Compound & Theory & Emission energy [eV] \\
\hline
Ce center in the {Ca$_8$Lu$_3$Y$_1$}[Mg$_4$Al$_2$Sc$_2$](Si$_{12}$)O$_{48}$ lattice & ΔSCF with PBEsol & 2.320 \\
Ce center in the {Ca$_9$Y$_3$}[Al$_8$](Si$_9$Al$_3$)O$_{48}$ lattice & ΔSCF with PBEsol & 2.461 \\
Ce center in the {Y$_7$Ca$_5$}[Al$_4$Hf$_4$](Al$_{11}$Si$_1$)O$_{48}$ lattice & ΔSCF with PBEsol & 2.569 \\